When the etch step (*Si)(*SiF)2SiF + H2O(g) → (*Si)(*SiF)SiF(OH) + *SiHF (H2O breaking the Si-Si chain bond) on Si(110), with one F on each top Si atom (1.25 nm² cell) is calculated with rev-vdW-DF2//r2SCAN+rVV10 (remark: not checked against measurements), the adsorption energy ΔE_ads of the unreacted species (more negative = more strongly bound) is -0.36 eV and the E(product) − E(separated reactants) is -0.06 eV.